hexagonal 2H-MoTe2 (P63/mmc) with Mo sites 4.17% occupied by Hf (5.4×10²⁰ dopants/cm³), layered bulk, q = 0 dopants in a periodic supercell, cell fixed at the host r2SCAN+rVV10 lattice, dopant site mm2, spin-orbit coupling not included by TASK on r2SCAN+rVV10 geometries (remark: not checked against measurements; another form is close in energy, and other methods may prefer it) => calculated center of gravity of the minority-spin in-gap impurity band relative to the valence-band maximum 0.27 eV, calculated E_min − E_V for the minority-spin impurity band in the band gap 0.23 eV, calculated top of the spin-down (minority) in-gap impurity band, referenced to the valence band top 0.33 eV, minority-spin (↓) in-gap IB filling 0.0 %, fraction of the minority-spin in-gap impurity band localized on Hf 7 %, weight on the first coordination shell of Hf of the minority-spin impurity band (IB) within the bandgap 7 %
HfS2 (P-3m1) with P on 2.08% of the S sites (6.2×10²⁰ cm⁻³), neutral dopants periodically arranged in the layered bulk, cell fixed to the undoped r2SCAN+rVV10 one, spin-orbit interaction omitted by LAK on r2SCAN+rVV10 geometries (remark: not checked against measurements; the valence band edge is ill-defined) => calculated center of gravity of the minority-spin in-gap impurity band relative to the valence-band maximum 0.66 eV, calculated E_min − E_V for the minority-spin impurity band in the band gap 0.60 eV, calculated top of the spin-down (minority) in-gap impurity band, referenced to the valence band top 0.70 eV, minority-spin (↓) in-gap IB filling 0.0 %, fraction of the minority-spin in-gap impurity band localized on P 35 %, weight on the first coordination shell of P of the minority-spin impurity band (IB) within the bandgap 23 %